First-principles data

compound & space group & system & method & remark & result \\
\hline
C10H5Cl2NO2 & P-1 & at 3 GPa & HSE06+D3 & doubtful: two programs disagree under rVV10 & hole effective mass (harmonic mean over directions) 4.517 m_0 \\
AsRbZn & P6$_{3}$/mmc & - & TASK & - & hole effective mass (harmonic mean over directions) 0.171 m_0 \\
C$_{24}$H$_{28}$N$_{2}$O$_{4}$ & C2/c & at a pressure of 2 GPa & r2SCAN+rVV10 & - & hole effective mass (harmonic mean over directions) 2.425 m_0 \\
AlLu$_{2}$NbO$_{7}$ & Cm & (001)-plane biaxial strain: -0.8% & DFT-PBEsol & doubtful & hole effective mass (harmonic mean over directions) 1.774 m_0 \\
ordered PbS$_{0.25}$Te$_{0.75}$ & R-3m & (0001)-plane biaxial strain: -1.5% & DFT-r2SCAN & - & hole effective mass (harmonic mean over directions) 0.144 m_0; elastic strain energy 3.180 meV per atom; average of the two in-plane principal stresses (tension taken as positive) -1.040 GPa \\
NaBiTi2O6 & R3 & +2.4% biaxial strain in the (0001) plane, other dimensions held & DFT-PBEsol & - & hole effective mass (harmonic mean over directions) 6.269 m_0; elastic strain energy 13.57 meV per atom; average of the two in-plane principal stresses (tension taken as positive) 7.657 GPa \\
Cl$_{6}$GaTl & C2 & - & LDA (VWN) & doubtful & hole effective mass (harmonic mean over directions) 1.979 m_0 \\
K2NiF4-type O$_{4}$Sr$_{2}$Ti & - & +1.5% (001) biaxial strain, out-of-plane dimension fixed & DFT (LDA) & - & hole effective mass (harmonic mean over directions) 1.503 m_0 \\